* Ge2La2ScZr [Immm], under 4 GPa pressure: DFT (PBEsol) density of states within about 0.2 eV of the Fermi level 1.262 states/eV per atom
* AgCdKSSe [P-1]: r2SCAN meta-GGA energy of formation -0.8 eV/atom
* SrLuZn2Si2 [P-3m1]: DFT-LDA energy of formation -0.5 eV/atom
* Al5Mo3Ni3Ti [Cmm2]: HISS calculated band gap 0.0 eV
* HfVN2 [I41/amd]: DFT (PBEsol) (remark: not the ground state; without LO-TO splitting) top optical phonon 565 cm-1
* S2Se4Ti2Zr [C2]: rVV10 (remark: without LO-TO splitting) top optical phonon 311 cm-1
* CsLiO4Os [I-4]: DFT (PBEsol) mean electron mass 7.27 m_e
* BaScSi [P4/nmm]: mBEEF energy of formation -0.5 eV/atom